Calculated properties

| Formula | Symmetry | Method | Result |
|---|---|---|---|
| Rb2Ba2IrO6 | C2/m, No. 12 | DFT-HSE06 | calculated band-gap energy 2.23 eV |
| beta-Cu5O2(SeO3)2Cl2 | - | DFT-r2SCAN | hole effective mass along b 5.3 mₑ; hole mass parallel to the c-axis 11 mₑ; hole effective mass along a* 22 mₑ |
| calcite-type ScBO3 | R-3c, No. 167 | DFT-r2SCAN | bulk/shear modulus ratio 2.05; speed of sound (longitudinal) 9.20 km/s; transverse sound velocity 5.00 km/s; vm 5.58 km/s; Debye temperature 770 K; minimum lattice contribution to the thermal conductivity 2.3 W/m-K |
| Mn2AtCl3 | P-3m1, No. 164 | r²SCAN+U+rVV10 | electron density-of-states effective mass 2.0 mₑ; effective DOS Nc (T = 300 K) 6.9e+19 per cm³; CB1–CB2 separation within the CBM spin channel 0.14 eV; hole effective mass mh* 1.6 mₑ; density-of-states mass md* for holes 3.1 mₑ; VB effective density of states at 300 K 1.4e+20 per cm³ |
| Pt2AuB | R-3m, No. 166 | DFT-r2SCAN | D(EF) with spin-orbit interaction 0.22 per eV per atom |
| Tl3Sc2UTe6 | C2/m, No. 12 | r²SCAN+rVV10 | energy separation to the next valence band of the same spin 0.00 eV |
| LuScCCl2 | P3m1, No. 156 | r²SCAN+rVV10 | effective mass of conduction electrons within the a–b plane 0.39 mₑ; electron effective mass along the c axis 2.6 mₑ |
| Y10RuAl3 | P63/mmc, No. 194 | DFT-r2SCAN | imaginary part of the interband dielectric function at 3 eV 11; imaginary part of the interband dielectric function at 5 eV 4.8 |